First-principles data

transition-state theory on optB88-vdW//r2SCAN+rVV10 (no better than guessing on published processes) gives the initial uptake of tricarbonyl(trimethylenemethane)ruthenium after the inhibitor (dimethylamino)trimethylsilane (100 Pa; a layer with a one-molecule gap in each cell wherever it stays) on H-terminated Si(100)-(2×1) (one H per dimer atom) vs. a-SiO2 (4.1 OH/nm²) (precursor at 10 Pa) (remark: r2SCAN+rVV10 missed its lab check on sticking probabilities; first steps on ideal surfaces, not a film's selectivity; one patch of a glass that a learned potential made; the limits are for a further step that takes 1 s or no time; the reference surface relaxed to a lower form; the slab has a lower form; this approach missed its lab check on selectivity; uptake on H-terminated Si is rough; uptake on SiO2 is rough) a lower limit of log10 of the uptake rate on H-terminated Si over that on SiO2 (250 °C) of -0.2 and a upper limit of log10 of the uptake rate on H-terminated Si over that on SiO2 (250 °C) of 1.9.